* bare Mo(110), band of the bend of SiH bonded to four Mo (the higher in wavenumber of 2 such; one mode per cell) at the reacting site before the step SiH2* → SiH* + H* (earlier: SiH4 dissociates at its bond to H, then the fragment gives H to the face), 1.1 nm² cell: rev-vdW-DF2 (remark: such values missed their lab check in r2SCAN+rVV10) harmonic wavenumber 571 cm-1
* Q³ α-cristobalite SiO2(101) surface (4.9 SiOH nm⁻²), band of the O-H stretch of weakly hydrogen-bonded OH bonded to Si (2 modes per cell) at the reacting site after the step O-HfCl3* + O → O-HfOCl2* + Cl (earlier: HfCl4 binds at O-H and loses Cl as HCl), 1.6 nm² per periodic cell: r2SCAN+rVV10 (remark: such values missed their lab check in r2SCAN+rVV10; the product may have lower forms) harmonic wavenumber (intensity-weighted mean) 3764 cm-1, harmonic wavenumber with D in place of H 2741 cm-1
* ferroelectric orthorhombic HfO2, substitutional F impurity at the O site paired with a substitutional Si impurity at the Hf site, charge +1, at a 3-fold site of O, C1 symmetry, local vibrational mode: the 2nd highest of 3, mainly a stretch of O-Si: PBEsol at r2SCAN's lattice (remark: its lab check passed, but had no case like this) harmonic wavenumber 896 cm-1
* AlAs, substitutional O impurity at the As site paired with an Al vacancy, charge 0, C3v symmetry, local vibrational mode: the 2nd highest of 5: r²SCAN (remark: the ground state's spin is unsure; may lie within the host's longitudinal optical band) harmonic wavenumber 415 cm-1, harmonic wavenumber (64-site cell, one k-point) 416 cm-1, harmonic wavenumber (¹⁸O in place of ¹⁶O at the defect's O) 412 cm-1
* bare hexagonal La2O3(0001), band of the antisymmetric N-C stretch of CH3 bonded to N (mixed with the rock of CH3 bonded to N; one mode per cell) at the reacting site after the step SiMe3(NMe2) → SiMe3* + NMe2*, 1.2 nm² cell: GGA-PBEsol (remark: such values missed their lab check in r2SCAN+rVV10; the product may have lower forms) harmonic wavenumber 1165 cm-1
* GaN, substitutional B impurity at the Ga site, charge +1, C3v symmetry, local vibrational mode: the 3rd highest of 6, mostly of atoms other than the defect's B, in a phonon gap: r²SCAN (remark: its lab check passed, but had no case like this) harmonic wavenumber 503 cm-1
* alpha-SnO, substitutional N impurity at the O site paired with a H interstitial defect, charge 0, C1 but nearly Cs symmetry, local vibrational mode: the highest of 4, mainly a stretch of N-H: HSE06 at r2SCAN's lattice harmonic wavenumber 3367 cm-1
* Ge(001)-2×1 surface without adsorbates, band of the Ge-B stretch of BH2 bonded to two Ge (mixed with the skeletal bend at GeH bonded to B and two Ge; the higher in wavenumber of 2 such; one mode per cell) at the reacting site after the step BH3(g) → BH2* + H* (at the two atoms of one dimer (bare Ge and bare Ge)), 2.6 nm² per periodic cell: r2SCAN+rVV10 (remark: other bonds also changed, which the equation doesn't show; the product may have lower forms) harmonic wavenumber 587 cm-1, harmonic wavenumber with D in place of H 496 cm-1
* (0001)-oriented β-Si3N4 with 6.0 NH2 and 6.0 NH surface species per nm², band of the rock of CH3 bonded to N (mixed with the antisymmetric N-C stretch of CH3 bonded to N; the 4th highest in wavenumber of 4 such; one mode per cell) at the reacting site after the step N-H* + SiMe2(NMe2)2 → N-SiMe2(NMe2)* + HNMe2, 1.5 nm² per periodic cell: rev-vdW-DF2 (remark: such values missed their lab check in r2SCAN+rVV10; the product may have lower forms) harmonic wavenumber 1047 cm-1
* zinc-blende GaAs (space group F-43m), Be on Ga's site next to a vacancy of As, charge 0, Cs symmetry, local vibrational mode: the 3rd highest of 3: r²SCAN harmonic wavenumber 303 cm-1, harmonic wavenumber (64-site cell, one k-point) 304 cm-1
* monoclinic Ga2O3, substitutional Be impurity at the Ga site paired with a substitutional Cl impurity at the O site, charge +2, at a 4-fold site of Ga and a 3-fold site of O, C1 symmetry, local vibrational mode: the 2nd highest of 2: PBEsol at r2SCAN's lattice (remark: its lab check passed, but had no case like this; the ground state's spin is unsure; may lie within the host's longitudinal optical band) harmonic wavenumber 839 cm-1
* Si0.5Ge0.5(100) with each dimer bearing OH at its Si end and H at its Ge end, on alternating sides from dimer to dimer along the row, gain peak (mostly the O-H stretch of weakly hydrogen-bonded OH bonded to Si) in the infrared difference spectrum (after less before, reacting groups only, field normal to the surface, 20 cm-1 line width) of the step O-H* + SiMe3(NMe2) → O-SiMe3* + HNMe2, 1.2 nm² per periodic cell: r2SCAN+rVV10 (remark: one random arrangement of the alloy; the product may have lower forms) harmonic wavenumber 3759 cm-1
* Ru(0001), with a quarter layer of O in hcp hollows (2×2), band of the wag of CH2 bonded to C and two Ru (mixed with the rock of CH3 bonded to C; one mode per cell) at the reacting site after the step ZnEt2 → ZnEt* + Et*, 1.0 nm² cell: rev-vdW-DF2 (remark: such values missed their lab check in r2SCAN+rVV10; the product may have lower forms) harmonic wavenumber 1116 cm-1
* amorphous InGaZnO4 with a surface OH density of 6.9 nm⁻², band of the skeletal bend at N bonded to two C and Si (mixed with the torsion of CH3 bonded to C; skeletal bend at CH2 bonded to C and N; the lower in wavenumber of 2 such; one mode per cell) at the reacting site before the step O-H* + O-SiH2(NEt2)* → (O)2SiH2* + HNEt2 (earlier: SiH2(NEt2)2 binds at O-H and loses NEt2 as HNEt2), 1.2 nm² per periodic cell: rev-vdW-DF2 (remark: such values missed their lab check in r2SCAN+rVV10; one small patch, and a learned potential made the glass) harmonic wavenumber 301 cm-1
* Si, substitutional S impurity paired with a F interstitial defect, charge 0, C1 but nearly Cs symmetry, local vibrational mode: the only one, mainly a stretch of Si-F: PBEsol at r2SCAN's lattice harmonic wavenumber (64-site cell, one k-point) 749 cm-1
* OH-terminated monoclinic ZrO2(-111) (4.5 bridging OH nm⁻²), band of the O-H stretch of hydrogen-bonded OH bonded to two Zr (one mode per cell) at the reacting site before the step O-H* + O-HfCl3* → (O)2HfCl2* + HCl (earlier: HfCl4 binds at O-H and loses Cl as HCl), 1.3 nm² per periodic cell: rev-vdW-DF2 (remark: such values missed their lab check in r2SCAN+rVV10) harmonic wavenumber 3488 cm-1
* tungstenite (WS2) (space group P63/mmc), substitutional N impurity at the S site paired with a S vacancy, 2H polytype, at the measured lattice, charge -1, C1 symmetry, local vibrational mode: the 3rd highest of 4: r²SCAN harmonic wavenumber 551 cm-1, harmonic wavenumber (¹⁵N in place of ¹⁴N at the defect's N) 533 cm-1
* pristine α-Al2O3(0001), band of the rock of CH3 bonded to Si (the lower in wavenumber of 2 such; one mode per cell) at the reacting site after the step SiMe2(NMe2)2 → SiMe2(NMe2)* + NMe2*, 1.4 nm² per periodic cell: GGA-PBEsol (remark: such values missed their lab check in r2SCAN+rVV10; other bonds also changed, which the equation doesn't show; the product may have lower forms) harmonic wavenumber 737 cm-1
* InP, P self-interstitial, charge -1, C2 symmetry, further mode above the host's phonon bands: the 2nd highest of 3, largest on a P with 4 In as neighbours: r²SCAN (remark: may depend on the cell's size and k-points) harmonic wavenumber 358 cm-1
* alpha-quartz GeO2 (space group P3121), F on O's site next to Si on Ge's site, charge +1, C1 symmetry, local vibrational mode: the highest of 9: PBEsol at r2SCAN's lattice (remark: its lab check passed, but had no case like this; may lie within the host's longitudinal optical band) harmonic wavenumber 1012 cm-1
* bare Rh(111), band of the Si-H stretch of SiH bonded to three Rh (one mode per cell) at the reacting site after the step SiH2Cl* → SiH2* + Cl* (earlier: SiH2Cl2 dissociates at its bond to Cl), 1.0 nm² cell: rev-vdW-DF2 (remark: such values missed their lab check in r2SCAN+rVV10; the product may have lower forms) harmonic wavenumber 2086 cm-1
* MgO, substitutional Ga impurity at the Mg site paired with a H interstitial defect, charge -2, C3v symmetry, local vibrational mode: the highest of 2: RPBE at r2SCAN's lattice harmonic wavenumber (78-site cell, one k-point) 1667 cm-1
* tetragonal HfSiO4 (space group I41/amd), substitutional Ti impurity at the Hf site paired with a H interstitial defect, charge 0, C1 symmetry, local vibrational mode: the 3rd highest of 3, a bend or wag of H across its bond to O, in a phonon gap: r²SCAN (remark: its lab check passed, but had no case like this) harmonic wavenumber 741 cm-1
* AlN(10-10), with one NH2 on each top Al and one H on each top N, band of the antisymmetric Al-N stretch of N bonded to three Al and Hf (3 modes per cell) at the reacting site after the step N-H* + N-Hf(NH2)3* → (N)2Hf(NH2)2* + NH3 (earlier: HfCl4 binds at N-H and loses Cl as HCl, then NH3 replaces the grafted group's Cl with NH2, releasing HCl (three times)), 0.9 nm² cell: rev-vdW-DF2 (remark: the product may have lower forms) harmonic wavenumber (intensity-weighted mean) 756 cm-1
* cubic diamond (C), C self-interstitial paired with the C self-interstitial, charge 0, C1 symmetry, further mode above the host's phonon bands: the highest of 8 calculated, largest on a C with 4 C as neighbours: r²SCAN (remark: the defect has a further local mode, which wasn't calculated) harmonic wavenumber 1505 cm-1